compound; system; method; remark; infrared intensity per cell for polarization perpendicular to the surface [km/mol]
low-cristobalite SiO₂(101) (single-silanol coverage: 4.9 nm⁻²); "band of the Si-O stretch of OH bonded to Si (mixed with the motion of the slab's own bonds; the lower in wavenumber of 2 such; one mode per cell) at the reacting site after the step O-Hf(C5H5)(NMe2)2* → O-HfH(C5H5)(NMe2)* + MeN=CH2 (earlier: HfCp(NMe2)3 binds at O-H and loses NMe2 as HNMe2), 1.6 nm² per periodic cell"; r²SCAN+rVV10; "not checked against measurements; the product may have lower forms"; 57